According to DFT (r2SCAN), an O atom (bonded to 2 Ga and 1 Zn; 2.63 Å from the defect) at interstitial H (charge -1; as H on metal; nearest metals Zn at 1.6 Å, Zn at 1.7 Å, Zn at 3.0 Å, Ga at 3.1 Å and Zn at 3.2 Å) in non-crystalline InGaZnO4 (remark: not checked against measurements; a learned potential made the glass; usually not the lowest form at this charge; without the cell's charged background, about 0.2 eV higher per unit of positive charge; with the core hole its sign may differ) has an initial-state contribution to the O 1s binding energy shift from the average over O atoms in the defect-free film of 0.20 eV and a defect-induced initial-state shift in the O 1s binding energy of the same atom of -0.01 eV. At the DFT (r2SCAN) level, an O atom (neighbours Zn at 1.92 Å (which has 4 O), Zn at 1.94 Å (4 O), In at 2.01 Å (4 O); 3.12 Å from the defect) at an O vacancy (charge +2; the missing O was bonded to 3 In; nearest metals In at 2.5 Å, In at 2.5 Å, In at 2.5 Å, In at 3.3 Å and Zn at 3.4 Å) in amorphous In-Ga-Zn-O (In:Ga:Zn = 2:1:2) (remark: not checked against measurements; a learned potential made the glass; includes a lasting rearrangement of the glass; without the cell's charged background, about 0.2 eV higher per unit of positive charge; with the core hole its sign may differ) shows an initial-state contribution to the O 1s binding energy shift from the average over O atoms in the defect-free film of 0.20 eV and a defect-induced initial-state shift in the O 1s binding energy of the same atom of 0.34 eV. At the DFT (r2SCAN) level, an O atom (bonded to 1 In, 1 Ga and 2 Zn; 3.09 Å from the defect) at interstitial H (charge +1; as a hydroxyl; nearest metals Zn at 2.3 Å, In at 2.6 Å, Ga at 2.7 Å, In at 2.7 Å and In at 2.9 Å) in amorphous In-Ga-Zn-O (In:Ga:Zn = 4:1:1) (remark: not checked against measurements; a learned potential made the glass; includes a lasting rearrangement of the glass; without the cell's charged background, about 0.2 eV higher per unit of positive charge; with the core hole its sign may differ) shows an initial-state contribution to the O 1s binding energy shift from the average over O atoms in the defect-free film of 0.38 eV and a defect-induced initial-state shift in the O 1s binding energy of the same atom of 0.42 eV. According to DFT (r2SCAN), an O atom (bonded to 2 In and 1 Zn; 3.57 Å from the defect) at an O vacancy holding one H (charge +1; as H on metal; the missing O was bonded to 4 In; nearest metals In at 2.1 Å, In at 2.2 Å, In at 2.6 Å, In at 3.0 Å and In at 3.5 Å) in amorphous In-Zn oxide (In:Zn = 2:1) (remark: not checked against measurements; a learned potential made the glass; without the cell's charged background, about 0.2 eV higher per unit of positive charge; with the core hole its sign may differ) has an initial-state contribution to the O 1s binding energy shift from the average over O atoms in the defect-free film of -0.51 eV and a defect-induced initial-state shift in the O 1s binding energy of the same atom of 0.19 eV. According to DFT (r2SCAN), an O atom (bonded to 3 In and 1 Zn; 2.36 Å from the defect) at an O vacancy (charge +2; the missing O was bonded to 4 In; nearest metals In at 2.2 Å, In at 2.4 Å, In at 2.4 Å, In at 2.4 Å and Zn at 3.6 Å) in amorphous In-Ga-Zn oxide (In:Ga:Zn = 5:1:3) (remark: not checked against measurements; a learned potential made the glass; without the cell's charged background, about 0.2 eV higher per unit of positive charge; with the core hole its sign may differ) has an initial-state contribution to the O 1s binding energy shift from the average over O atoms in the defect-free film of 0.33 eV and a defect-induced initial-state shift in the O 1s binding energy of the same atom of 0.64 eV. At the DFT (r2SCAN) level, an O atom (bonded to 2 In and 1 Ga; 2.49 Å from the defect) at an O vacancy (charge +2; the missing O was bonded to 1 In, 1 Ga and 2 Zn; nearest metals Zn at 1.8 Å, In at 2.1 Å, Zn at 2.5 Å, Ga at 2.7 Å and Zn at 3.1 Å) in amorphous In-Ga-Zn-O (In:Ga:Zn = 2:1:3) (remark: not checked against measurements; a learned potential made the glass; includes a lasting rearrangement of the glass; without the cell's charged background, about 0.2 eV higher per unit of positive charge; with the core hole its sign may differ) shows an initial-state contribution to the O 1s binding energy shift from the average over O atoms in the defect-free film of 0.55 eV and a defect-induced initial-state shift in the O 1s binding energy of the same atom of 0.42 eV. At the DFT (r2SCAN) level, an O atom (bonded to 3 In and 1 Zn; 3.40 Å from the defect) at interstitial H (charge -1; as a hydroxyl; nearest metals In at 2.6 Å, In at 2.6 Å, Zn at 2.7 Å, In at 2.7 Å and In at 2.9 Å) in amorphous In-Zn oxide (In:Zn = 1:1) (remark: not checked against measurements; a learned potential made the glass; it may ionize in a larger cell; metals trap two of the electrons, and in HSE06 such forms are almost never as stable as charge +1; without the cell's charged background, about 0.2 eV higher per unit of positive charge; with the core hole its sign may differ) shows an initial-state contribution to the O 1s binding energy shift from the average over O atoms in the defect-free film of -0.06 eV and a defect-induced initial-state shift in the O 1s binding energy of the same atom of 0.00 eV. At the DFT (r2SCAN) level, an O atom (bonded to 1 In, 1 Ga and 1 Zn; 4.00 Å from the defect) at interstitial H (charge -1; as a hydroxyl; nearest metals In at 2.3 Å, In at 2.5 Å, Zn at 2.5 Å, In at 2.6 Å and In at 2.8 Å) in amorphous In-Ga-Zn-O (In:Ga:Zn = 4:2:3) (remark: not checked against measurements; a learned potential made the glass; metals trap two of the electrons, and in HSE06 such forms are almost never as stable as charge +1; without the cell's charged background, about 0.2 eV higher per unit of positive charge; with the core hole its sign may differ) shows an initial-state contribution to the O 1s binding energy shift from the average over O atoms in the defect-free film of -0.26 eV and a defect-induced initial-state shift in the O 1s binding energy of the same atom of 0.16 eV. At the DFT (r2SCAN) level, an O atom (bonded to 2 In and 1 Ga; 2.92 Å from the defect) at an O vacancy holding one H (charge +1; as H on metal; the missing O was bonded to 2 In and 2 Ga; nearest metals Ga at 2.0 Å, In at 2.1 Å, Ga at 2.3 Å, In at 2.7 Å and Ga at 3.3 Å) in a-In-Ga-O (cation ratio In:Ga = 3:1) (remark: not checked against measurements; a learned potential made the glass; without the cell's charged background, about 0.2 eV higher per unit of positive charge; with the core hole its sign may differ) shows an initial-state contribution to the O 1s binding energy shift from the average over O atoms in the defect-free film of -0.09 eV and a defect-induced initial-state shift in the O 1s binding energy of the same atom of 0.08 eV. At the DFT (r2SCAN) level, an O atom (of a hydroxyl; neighbours In at 2.16 Å (which has 5 O), In at 2.43 Å (6 O), In at 2.44 Å (6 O); H at 0.978 Å; 0.98 Å from the defect) at interstitial H (charge -1; as a hydroxyl; nearest metals In at 2.7 Å, In at 2.7 Å, In at 2.8 Å, In at 3.0 Å and In at 3.1 Å) in non-crystalline In2O3 (remark: not checked against measurements; a learned potential made the glass; it may ionize in a larger cell; metals trap two of the electrons, and in HSE06 such forms are almost never as stable as charge +1; without the cell's charged background, about 0.2 eV higher per unit of positive charge; with the core hole its sign may differ) shows an initial-state contribution to the O 1s binding energy shift from the average over O atoms in the defect-free film of 0.50 eV and a defect-induced initial-state shift in the O 1s binding energy of the same atom of 0.62 eV. According to DFT (r2SCAN), an O atom (bonded to 2 Ga and 1 Zn; 2.91 Å from the defect) (the lower in shift of 2 such) at an O vacancy (charge 0; the missing O was bonded to 3 Ga; nearest metals Ga at 1.6 Å, Ga at 1.7 Å, Ga at 2.4 Å, Ga at 2.8 Å and Zn at 3.1 Å) in a-Ga-Zn-O (cation ratio Ga:Zn = 2:1) (remark: not checked against measurements; a learned potential made the glass; includes a lasting rearrangement of the glass; with the core hole its sign may differ) has an initial-state contribution to the O 1s binding energy shift from the average over O atoms in the defect-free film of -1.27 eV and a defect-induced initial-state shift in the O 1s binding energy of the same atom of -0.32 eV. According to DFT (r2SCAN), an O atom (bonded to 1 In and 3 Zn; 3.44 Å from the defect) at interstitial H (charge +1; as a hydroxyl; nearest metals Zn at 2.4 Å, Ga at 2.5 Å, Zn at 2.7 Å, Zn at 2.7 Å and Zn at 2.7 Å) in amorphous In-Ga-Zn-O (In:Ga:Zn = 1:1:4) (remark: not checked against measurements; a learned potential made the glass; includes a lasting rearrangement of the glass; without the cell's charged background, about 0.2 eV higher per unit of positive charge; with the core hole its sign may differ) has an initial-state contribution to the O 1s binding energy shift from the average over O atoms in the defect-free film of -0.40 eV and a defect-induced initial-state shift in the O 1s binding energy of the same atom of 0.09 eV.